DFT results

Calculations on the band of the umbrella of SiH3 bonded to Ge (mixed with the umbrella of SiH3 bonded to Si; one mode per cell) at the reacting site after the step Si2H6(g) → SiH3* + SiH3* (at the two atoms of one dimer (bare Si and bare Ge)) on H/Si(001)-(2×1) (fully covered apart from the reacting sites) (2.4 nm² surface cell) with rev-vdW-DF2 (remark: the product may have lower forms) yield a harmonic frequency ω of 819 cm⁻¹.
With rev-vdW-DF2, we obtain for the band of the symmetric N-C stretch of CH3 bonded to N (mixed with the rock of CH3 bonded to N; 3 modes per cell) at the reacting site after the step N-H* + Hf(NMe2)4 → N-Hf(NMe2)3* + HNMe2 on β-Si3N4(0001) (NH2: 6.0 nm⁻², NH: 6.0 nm⁻²) (1.5 nm² surface cell) (remark: such values missed their lab check in r2SCAN+rVV10; the product may have lower forms) an ω_harm (intensity-weighted mean) of 947 cm⁻¹.
With HSE06 at r2SCAN's lattice, we obtain for a vacancy of Ga next to interstitial H in β-Ga2O3 (space group C2/m) (charge -2, at a 4-fold site of Ga, 4-fold site of Ga and a 4-fold site of Ga, C1 symmetry, local vibrational mode: the 2nd highest of 2, a bend or wag of H across its bond to O) a harmonic frequency ω of 935 cm⁻¹.
Calculations on the band of the bend of CH bonded to two C (mixed with the rock of CH3 bonded to O; the 2nd highest in wavenumber of 7 such; 2 modes per cell) at the reacting site after the step O-H* + SiPh(OMe)3 → O-SiPh(OMe)2* + MeOH on α-cristobalite SiO2(101) surface with 4.9 single silanol groups per nm² (1.6 nm² surface cell) with PBEsol (remark: such values missed their lab check in r2SCAN+rVV10; the product may have lower forms) yield an ω_harm (intensity-weighted mean) of 1161 cm⁻¹.
With HSE06 at r2SCAN's lattice, we obtain for a C_{Al}-C_{Al} pair in α-Al2O3 (charge -4, C1 symmetry, local vibrational mode: the 3rd highest of 5, mainly a stretch of O-C) (remark: its lab check passed, but had no case like this) a harmonic frequency ω of 1181 cm⁻¹.
Calculations on the band of the O-H stretch of OH bonded to three Mg (12 modes per cell) on hydroxylated MgO(111), with 13.1 bridging OH per nm² (0.9 nm² surface cell) with rev-vdW-DF2 (remark: such values missed their lab check in r2SCAN+rVV10) yield an ω_harm (intensity-weighted mean) of 3781 cm⁻¹.
Calculations on a C_{O}-Lu_{Hf} pair in monoclinic HfO2 (charge +3, at a 3-fold site of O, C1 symmetry, local vibrational mode: the highest of 3) with RPBE at r2SCAN's lattice (remark: its lab check passed, but had no case like this; the structure may be metastable in r2SCAN) yield a harmonic frequency ω of 1255 cm⁻¹.
Calculations on a N_{i} center in c-In2O3 (charge +1, C1 symmetry, local vibrational mode: the only one, mainly a stretch of O-N) with PBEsol at r2SCAN's lattice (remark: its lab check passed, but had no case like this) yield a harmonic frequency ω of 1422 cm⁻¹.
With HSE06, we obtain for a V_{N}-H_{i} pair in hexagonal BN (at the measured lattice, charge -1, C1 but nearly Cs symmetry, local vibrational mode: the only one, mainly a stretch of B-H) a harmonic frequency ω of 2777 cm⁻¹.
With ωB97X-D3(BJ), we obtain for gaseous WOS⁻ (quartet, anion of: oxosulfidotungsten) a harm. freq. (mode 1/3, ascending) of 158 cm⁻¹, a harm. freq. (mode 2/3, ascending) of 485 cm⁻¹ and a harm. freq. (mode 3/3, ascending) of 949 cm⁻¹.
Calculations on the band of the scissor of SiH2 bonded to C and Ge (one mode per cell) at the reacting site after the step SiH3CH3(g) → SiH2CH3* + H* (at two bonded surface atoms (bare Ge and bare Ge)) on otherwise H-covered Ge(110) (1.4 nm² cell) with rev-vdW-DF2 (remark: the product may have lower forms) yield a harmonic frequency ω of 900 cm⁻¹.
With RPBE at r2SCAN's lattice, we obtain for Al on Zn's site next to interstitial O in InGaZnO4 (space group P2/m) (Ga and Zn ordered in rows, charge -1, C1 symmetry, local vibrational mode: the 2nd highest of 5 found about its light atoms) (remark: its lab check passed, but had no case like this; further local modes may be missing) a harmonic vibrational frequency (84-site supercell, single k-point) of 892 cm⁻¹.